First-principles data

formula & functional & remark & zero-frequency dielectric constant \\
\hline
non-crystalline In12.9Ga12Zn12Sn4.6O58.5 & r2SCAN & a learned potential made the glass & 13.3 \\
amorphous Si45B32Al23 oxide & r2SCAN & a learned potential made the glass & 4.33 \\
non-crystalline Si30.4Ca13.7O19N36.9 & r2SCAN & a learned potential made the glass & 10.3 \\
non-crystalline In19.7Si9.8Sn4.5Zn3.8O62.1 & r2SCAN & a learned potential made the glass & 11.8 \\
non-crystalline La37.7Si5.1O37.7N19.4 & r2SCAN & a learned potential made the glass & 28.7 \\
non-crystalline Al20.3Si13.4Ca4.6O61.8 & r2SCAN & a learned potential made the glass & 7.30 \\
non-crystalline ITO (In:Sn = 85:15) & r2SCAN & a learned potential made the glass & 16.6 \\
non-crystalline Y29Zr6.5Si2.7O61.8 & r2SCAN & a learned potential made the glass & 18.4 \\
amorphous Hf53Si27Ba20 oxide & r2SCAN & a learned potential made the glass & 12.7 \\
amorphous Sn70Hf30 oxide & r2SCAN & a learned potential made the glass & 15.2 \\
non-crystalline Hf$_{0.55}$Zr$_{0.25}$Si$_{0.2}$O$_{1.263}$N$_{0.491}$ & r2SCAN & a learned potential made the glass & 19.1 \\
non-crystalline Hf13.7Zr11.7Si8O66.7 & r2SCAN & a learned potential made the glass & 15.5 \\
non-crystalline Si38.4Zr2O17.3N42.3 & r2SCAN & a learned potential made the glass & 8.78 \\
non-crystalline Sn12.7Al12In7.5Ga5.2O62.5 & r2SCAN & a learned potential made the glass & 12.4 \\
non-crystalline Si37Al5.5O7.5N50 & r2SCAN & a learned potential made the glass & 8.55 \\
non-crystalline In19.1Al10.3Sn8.8O61.8 & r2SCAN & a learned potential made the glass & 14.7 \\
amorphous Ti60Nb20Zr20 oxide & r2SCAN & a learned potential made the glass & 30.1 \\
non-crystalline germanium-tellurium-selenium (9 at.% Ge, 30 at.% Te and 61 at.% Se) & r2SCAN & a learned potential made the glass & 17.2 \\
amorphous Zn50Zr30Hf20 oxide & r2SCAN & a learned potential made the glass & 18.2 \\
non-crystalline gallium-antimony-selenium (30 at.% Ga, 11 at.% Sb and 59 at.% Se) & r2SCAN & a learned potential made the glass & 15.9 \\
non-crystalline germanium-phosphorus-selenium-sulfur (23 at.% Ge, 7 at.% P, 39 at.% Se and 31 at.% S) & r2SCAN & a learned potential made the glass & 7.10 \\
non-crystalline Hf19.4Sr13.6Al5.8O61.2 & r2SCAN & a learned potential made the glass & 14.7 \\
amorphous Sn76In12Ga6Zn6 oxide & r2SCAN & a learned potential made the glass & 15.5 \\
non-crystalline Al19.8Si19.8O42.2N18.1 & r2SCAN & a learned potential made the glass & 7.47 \\